DFT results

When LaPdCuAl5 [Imm2, orthorhombic] is calculated with DFT-r2SCAN, the average interband contribution to Im(ε) in the 800–2500 nm range is 28. We ran DFT-r2SCAN on TiSnSb [Fddd] and found that its average interband contribution to Im(ε) in the 800–2500 nm range is 38. We ran r²SCAN+rVV10 on Sn2TaNbTe4 [P-6m2] and found that its average interband contribution to Im(ε) in the 800–2500 nm range is 17. When PrNi2Ge2 [I4/mmm, tetragonal] is calculated with DFT-r2SCAN, the average interband contribution to Im(ε) in the 800–2500 nm range is 20. We ran r²SCAN+rVV10 on Y3SbAs2 [Immm, orthorhombic] and found that its average interband contribution to Im(ε) in the 800–2500 nm range is 7.2. We ran DFT-r2SCAN on Pd6AuGe [P4/mmm] and found that its average interband contribution to Im(ε) in the 800–2500 nm range is 50. We ran DFT-r2SCAN on Pd3PtB2 [Pm, monoclinic] and found that its average interband contribution to Im(ε) in the 800–2500 nm range is 9.6. When YZr2P3 [Immm, orthorhombic] is calculated with DFT-r2SCAN, the average interband contribution to Im(ε) in the 800–2500 nm range is 15. When HfNiAl [P-62m, hexagonal] is calculated with DFT-r2SCAN, the average interband contribution to Im(ε) in the 800–2500 nm range is 28. When KPt4Ge4 [I422, tetragonal] is calculated with DFT-r2SCAN, the average interband contribution to Im(ε) in the 800–2500 nm range is 11. When Sc5W2C7 [Cmmm, orthorhombic] is calculated with DFT-r2SCAN, the average interband contribution to Im(ε) in the 800–2500 nm range is 17. We ran DFT-r2SCAN on V3Mo2Ru [P4/mmm, tetragonal] and found that its average interband contribution to Im(ε) in the 800–2500 nm range is 47. When YZrP [I4/mmm] is calculated with DFT-r2SCAN, the average interband contribution to Im(ε) in the 800–2500 nm range is 31. We ran DFT-r2SCAN on Mg2ZrZn [P4mm, tetragonal] and found that its average interband contribution to Im(ε) in the 800–2500 nm range is 35. We ran DFT-r2SCAN on YbGa4 [I4/mmm, tetragonal] and found that its average interband contribution to Im(ε) in the 800–2500 nm range is 44. We ran DFT-r2SCAN on TiCu3Ga [Cmcm, orthorhombic] and found that its average interband contribution to Im(ε) in the 800–2500 nm range is 30. When ThRuIn [C2/m, monoclinic] is calculated with DFT-r2SCAN, the average interband contribution to Im(ε) in the 800–2500 nm range is 37. We ran DFT-r2SCAN on Sc2TaRu5Si2 [P4/mbm, tetragonal] and found that its average interband contribution to Im(ε) in the 800–2500 nm range is 14. When Pd2AgAu [R3m, rhombohedral] is calculated with DFT-r2SCAN, the average interband contribution to Im(ε) in the 800–2500 nm range is 47. We ran DFT-r2SCAN on PdCuAu [I4mm, tetragonal] and found that its average interband contribution to Im(ε) in the 800–2500 nm range is 26. We ran r²SCAN+rVV10 on MnCrS4 [C2/m, monoclinic] and found that its average interband contribution to Im(ε) in the 800–2500 nm range is 14. When TaB3 [C2/m] is calculated with DFT-r2SCAN, the average interband contribution to Im(ε) in the 800–2500 nm range is 39. When Ce2YRu2 [C2/c, monoclinic] is calculated with DFT-r2SCAN, the average interband contribution to Im(ε) in the 800–2500 nm range is 36. We ran DFT-r2SCAN on Re6IrPd [P-6m2, hexagonal] and found that its average interband contribution to Im(ε) in the 800–2500 nm range is 44. We ran DFT-r2SCAN on Hf3Ag2 [I4/mmm, tetragonal] and found that its average interband contribution to Im(ε) in the 800–2500 nm range is 29. When NaCl3 [Pm-3n, cubic] is calculated with DFT-r2SCAN, the average interband contribution to Im(ε) in the 800–2500 nm range is 6.7. When Co2TaAl [P4/mmm, tetragonal] is calculated with DFT-r2SCAN, the average interband contribution to Im(ε) in the 800–2500 nm range is 17. When Hf4NbIr3 [I4/mmm, tetragonal] is calculated with DFT-r2SCAN, the average interband contribution to Im(ε) in the 800–2500 nm range is 48. We ran DFT-r2SCAN on Y2ScPt3Si4 [P-4m2, tetragonal] and found that its average interband contribution to Im(ε) in the 800–2500 nm range is 25. When ScHfBi [I4/mmm, tetragonal] is calculated with DFT-r2SCAN, the average interband contribution to Im(ε) in the 800–2500 nm range is 26. When MnCo2PtN [P4/mmm, tetragonal] is calculated with DFT-r2SCAN, the average interband contribution to Im(ε) in the 800–2500 nm range is 30. We ran DFT-r2SCAN on NbCo2Pd [P4/mmm, tetragonal] and found that its average interband contribution to Im(ε) in the 800–2500 nm range is 29.